SiO₂ (amorphous, surface OH: 4.1 nm⁻²), band of the O-H stretch of hydrogen-bonded OH bonded to Si (the lower in wavenumber of 2 such; one mode per cell) at the reacting site before the step O-H* + SiMe2(NMe2)2 → O-SiMe(NMe2)2* + CH4, 1.5 nm² cell by GGA-PBEsol (remark: one small patch, and a learned potential made the glass) → mean length of the stretching bonds 1.000 Å
dimerized Si(100) slab (2×1 reconstruction, one terminal H per dimer atom), band of the antisymmetric C-H stretch of CH3 bonded to N (the lower in wavenumber of 2 such; 5 modes per cell) at the reacting site after the step Si-H* + Hf(NEtMe)4 → Si-Hf(NEtMe)3* + HNEtMe, 1.2 nm² cell by GGA-PBEsol (remark: the product may have lower forms) → mean length of the stretching bonds 1.111 Å